According to DFT-PBEsol, Sc$_{2}$InAlN$_{4}$ (space group #10) has a static dielectric constant κ of 51.